Computed values

Cd$_5$S$_5$H$_2$BrCl (Pmn2$_1$), start: r²SCAN | G0W0@r2SCAN | minimum direct gap from r²SCAN-based G₀W₀ 3.03 eV | ΔE$_g$ (direct minus fundamental, G0W0 from r²SCAN) 0.00 eV